According to r²SCAN, Hf2RhCu in P4/mmm has a Vzz(Hf) of 8.46 ×10²¹ V/m², an electric field gradient asymmetry η at the hafnium nucleus of 0.80, a magnitude of the Hf quadrupole coupling constant of 689 MHz, a highest pure quadrupole resonance frequency of hafnium of 138 MHz, a Vzz(Rh) of 3.97 ×10²¹ V/m² and an electric field gradient asymmetry η at the rhodium nucleus of 0.00.